Simulation summary

- a-InGaZnO4 obtained at a quenching rate of 3 K ps⁻¹, Ga atom (bonded to 4 O; 3.85 Å from the defect) at an O vacancy (charge +2; the missing O was bonded to 2 Ga and 1 Zn; nearest metals Ga at 1.9 Å, Ga at 2.0 Å, Zn at 2.7 Å, Zn at 2.8 Å and Zn at 3.2 Å): DFT (r2SCAN) (remark: not checked against measurements; a learned potential made the glass; without the cell's charged background, about 0.2 eV higher per unit of positive charge; with the core hole its sign may differ) initial-state Ga 1s core-level binding energy shift relative to the Ga average in the defect-free film 0.43 eV, change in the atom's initial-state Ga 1s binding energy on introducing the defect 0.26 eV